* KBa₂BiO₅ in Immm, orthorhombic, -1% isotropic strain within the (010) plane: LDA (remark: doubtful) hole eff. mass (directional harmonic avg.) 1.716 m0
* PtWS4 in R-3m: HSE06 (remark: doubtful: it includes the strain energy of another functional's geometry) E_f -0.41 eV/atom
* Na3LaAs2 in P-3m1: PBEsol average volume per atom 23.6 Å³ per atom
* V7Ni in I4/mmm: r2SCAN average volume per atom 12.8 Å³ per atom
* LiAlSiGeO6 in P2, +0.5% biaxial strain in the (010) plane: TASK calculated Eg^dir 7.139 eV
* TaNb₄ in C2/m, monoclinic: r2SCAN average volume per atom 18.0 Å³ per atom
* LaCu₂Ga₂ in P4/nmm, tetragonal, fixed LaIr₂Ga₂ cell: PBEsol bulk elastic modulus 80 GPa
* KRb5Cu2Br4 in C2/m: PBEsol εs 6.2
* Zr₂CoAu₃ in P4mm, tetragonal, fixed Zr₂PdAu₃ cell: PBEsol density of states within about 0.2 eV of the Fermi energy 0.529 states/eV per atom, electron spin polarization in an energy window around EF -9.08 %, highest spin magnetic moment among all atomic sites 0.927 μ_B
* Cd3SeTe2 in P-3m1: r2SCAN θD from elastic constants 213.4 K
* Ta₃C in Cmcm, orthorhombic, fixed V₃C cell: PBEsol density of states within about 0.2 eV of the Fermi energy 0.412 states/eV per atom
* SrPdSb2O6 in R3: WC hole eff. mass (directional harmonic avg.) 4.817 m0